Computed values

Q: What does GGA-PBEsol give for Rb replacing Sr in cubic SrTiO$_3$ (1 out of 8) (remark: doubtful)?
A: The substitution energy is 4.78 eV.

Q: What does GGA-PBE give for La substituting for Mg in MgZnO2 in P-4m2 (under +2% of biaxial strain in the (001) plane, 1 in 8)?
A: The calculated widest band gap in the vicinity of the Fermi level is 1.868 eV and the calculated energy separation between the highest filled and lowest empty states is 0.000 eV.
As measured, Mg0.5Zn0.5O (alloy) has a band gap of 4.5 eV (film).

Task: estimate the GGA-PBEsol result for a (100)-oriented slab of IrO$_2$ (t ≈ 9 Å, outermost O atoms replaced with S).
Answer: density of states within about 0.2 eV of the Fermi energy 0.521 states/eV per atom

Task: estimate the GGA-PBEsol result for a neutral Mg-on-Al antisite (site 2 of 2) in MgAl$_3$B$_8$ in Pmmm (vs. pure elements, 48 atoms/cell).
Answer: ΔE$_f$ -0.42 eV

Q: What does PET-OMat-S (machine-learned potential) give for cubic BaSnO$_3$ in Pm-3m?
A: The K$_0$ is 133 GPa.
In the lab, it shows a bulk modulus of 146 GPa (cubic, ceramic).

Task: estimate the r²SCAN result for ordered Ti$_{0.4}$Zr$_{0.6}$N in Immm.
Answer: density of states within about 0.4 eV of the Fermi energy 0.358 states/eV per atom

Task: estimate the PBE0@PBE result for ordered Hf$_{0.5}$Zr$_{0.5}$GeSiN$_4$ in Pm.
Answer: calculated bandgap energy 3.92 eV

Q: What does r²SCAN give for Ga replacing Ge in Ta$_2$W$_3$Ge$_2$Si$_8$ in Fmm2 (dopant: Ga, 25%)?
A: The a-axis length is 4.606 angstrom, the b-axis length is 23.01 angstrom, the cell parameter along the c axis is 8.016 angstrom, the average distance from the impurity site to the 10 nearest atoms is 2.673 angstrom and the relative change in mean atomic volume is 0.083 %.

Task: estimate the GGA-PBE result for the AlB$_2$N$_3$(010) surface in Cm (4.0 Å thick film).
Answer: avg. NN distance r$_{NN}$ 1.549 angstrom, separation of the film's two opposite outermost atomic planes 2.803 angstrom and minimum distance between any two atoms 1.441 angstrom

Task: estimate the PET-OMat-S (machine-learned potential) result for Sb replacing S in RbLiS in P4/nmm (1 out of 8).
Answer: substitution energy 3.24 eV

Task: estimate the GGA-PBEsol result for Hf5NbN6 in C2/m.
Answer: mean atomic volume 11.2 A^3/atom

Q: What does HSE06@PBE give for the ordered Ge$_{0.25}$Si$_{0.75}$(100) surface in P2/m (19.2 Å film with H-terminated surfaces)?
A: The calculated E$_g$^dir is 1.496 eV.

Task: estimate the r²SCAN result for a neutral Co-site vacancy (V_Co) in layered lithium cobalt dioxide (28-atom host supercell, chemical potentials taken from the elemental phases).
Answer: ΔE$_f$ 3.94 eV

Task: estimate the MS2 result for the TlBiTe$_2$(11-20) surface in R-3m (9.0 Å thick film) (remark: doubtful: it includes the strain energy of another functional's geometry).
Answer: surface energy γ 0.32 J m⁻²

Task: estimate the RPBE result for the Ru$_2$Ir(100) surface in Immm (9.5 Å thick film).
Answer: electron work function 4.05 eV

Q: What does GGA-PBE give for Mg substituting for Hf in AlB2-type HfB2 in P6/mmm (25% Mg)?
A: The density of states within about 0.4 eV of the Fermi energy is 0.151 states/eV per atom.

Q: What does GGA-PBEsol give for a (110)-oriented slab of PtFe (t ≈ 8 Å, outermost Fe atoms replaced with Co)?
A: The avg. NN distance r$_{NN}$ is 2.535 angstrom, the geometric thickness (center to center of the outermost atoms) is 5.572 angstrom and the nearest-neighbour distance from a substitution site to the rest of the slab is 2.515 angstrom.

Task: estimate the HSE06@PBE result for the RbInTe$_2$(101) surface in I4/mcm (8.5 Å thick film).
Answer: calculated bandgap energy 2.15 eV

Task: estimate the mBJ result for Hf substituting for Sc in ScAlO3 perovskite in Pnma (25% Hf) (remark: doubtful).
Answer: M$_{tot}$ per cell 1 μB

Task: estimate the HSEsol result for the Ba$_2$OS(11-20) surface in R-3m (8.3 Å thick film).
Answer: E$_{vac}$ − E$_{CBM}$ 1.38 eV

Task: estimate the r²SCAN result for a freestanding sheet of InGa$_2$Te$_3$.
Answer: E$_{form}$ -0.43 eV atom⁻¹

Q: What does GGA-PBEsol give for ordered ZrGe$_{0.5}$Si$_{1.5}$N$_4$ in R-3m?
A: The mixing energy relative to Ge$_3$Si$_3$N$_8$ and Zr$_3$Si$_3$N$_8$ in the R-3m structure is 45.01 meV/atom.

Q: What does GGA-PBEsol give for the SnSi$_5$(010) surface in Imm2 (17.8 Å film with H-terminated surfaces)?
A: The E$_{vac}$ − E$_{CBM}$ is 3.85 eV.

Task: estimate the LDA result for the β-CoAl(110) surface (6.0 Å thick film).
Answer: density of states within about 0.2 eV of the Fermi energy 0.879 states/eV per atom